Within r²SCAN+rVV10, Cs5Pb3F15 (space group R3m) is found to have an energy of formation of -2.69 eV per atom. Within r²SCAN+U, RbMnI3 (space group P63/mmc) is found to have a density of 4.28 g/cm³ and an energy above competing phases of 20 meV/atom. LaHf2N3 (space group P-3m1) (spin polarisation off) was studied in r²SCAN, where its bulk modulus equals 203 GPa. Within r²SCAN+U, RbTiF5 (space group R32) is found to have an energy of formation of -3.47 eV per atom. Y7Pt8As5 (space group P4/mmm) was studied in r²SCAN, where its net moment equals 0.00 μB per atom. Nb8C4Te7 (space group P3m1) was studied in GGA-PBE, where its volume equals 22.1 Å³ per atom. CsIrSe2 (space group R3m) was studied in GGA-PBE, where its computed band gap equals 1.04 eV. CsGeBr2Cl (space group Cm) was studied in HSE, where its computed least direct gap equals 1.71 eV.